Calculated properties

Compound, Symmetry, System, observed, Functional, Remark, Total magnetic moment per atom [μ_B/atom]
trigonal Fe7Al2, P-3m1, -, -, DFT-r2SCAN, -, 1.91
trigonal VSnS3Se, P3m1, -, -, rVV10+SOC, -, 0.17
Cs2PuCl6, P-3m1, +2.4% biaxial strain in the (11-20) plane, -, DFT-HSE06, -, 0.44
karelianite (V2O3), -, -3.6% biaxial strain in the (10-10) plane, -, DFT-HSE06, -, 0.80
tetragonal Ti3Cu2Zn, P4/mmm, -, -, DFT-HSE06, -, 0.54
orthorhombic Mg3MnFe2Pt6, Cmmm, -, -, BEEF-vdW, not the ground state, 0.94
Co2GaGe, Fm-3m, -, -, rev-vdW-DF2, -, 0.31
trigonal WRe3S6Te2, P3m1, -, -, DFT-HSE06, "doubtful: the run may have ended in a false, metastable or unconverged electronic or spin state", 0.00
monoclinic Ca2FeN2, C2/m, -, -, DFT-HSE06, not the ground state, 0.60
orthorhombic BaCu2VS4, I222, -, -, DFT-r2SCAN, -, 0.13
rhombohedral NiSnO3, R-3, -, -, optPBE-vdW, -, 0.40
tetragonal Ba3Ti2S6, I4/mmm, "+1% biaxial strain in the (001) plane, other dimensions held", -, DFT-PBEsol, -, 0.04
1T-VS2, -, +1.2% uniaxial strain along [11-20], -, r²SCAN+D3(BJ), -, 0.33
hexagonal CePdP, P63/mmc, -, -, AM05, -, 0.31
hexagonal ZrNi2Cu3, P6/mmm, on the lattice of ZrNi2Zn3, -, r²SCAN+rVV10, -, 0.00
hexagonal WVTiC3, P-6, -, -, DFT-PBEsol, -, 0.03
monoclinic Mn2F3I, Cm, -, -, DFT (LDA), not the ground state, 1.67
Nb3Co4Cu, I4/mmm, on the lattice of Nb3Ru4Cu, -, DFT-PBEsol, -, 0.52
MnTl12, Im-3, -, -, DFT-HSE06, -, 0.35
orthorhombic FeIr5, Cmmm, -, -, DFT-HSE06, -, 0.00
orthorhombic EuMnSbF, Pmmn, at 4.5 GPa, -, DFT-HSE06, -, 0.00
rhombohedral BiFeO3, -, +1% biaxial strain in the (10-10) plane, "BiFeO3 (perovskite): saturation moment per atom 0.01 μB (in a saturating field, 5 K, weak ferromagnetism of canted antiferromagnet, epitaxial film, SQUID magnetometry)", DFT-r2SCAN, -, 0.00
orthorhombic VRuPdAu, Pmmm, -, -, DFT-PBEsol, -, 0.09
V2Co3, I4/mmm, -, -, DFT-r2SCAN, -, 0.42